{"formula": "amorphous InGaZnO4 (cooled at 3 K/ps)", "case": "O atom (bonded to 1 In, 1 Ga and 1 Zn; to 2 In, 1 Ga and 1 Zn without the defect; 3.99 Å from the defect) at interstitial H (charge -1; as a hydroxyl; nearest metals Zn at 2.3 Å, Zn at 2.5 Å, In at 2.6 Å, In at 2.6 Å and Ga at 3.0 Å)", "xc": "HSE06 on r2SCAN geometries", "remark": "such values missed their lab check; a learned potential made the glass; it may ionize in a larger cell; metals trap two of the electrons, and in HSE06 such forms are almost never as stable as charge +1", "quadrupole coupling C_Q of ¹⁷O [MHz]": 5.74}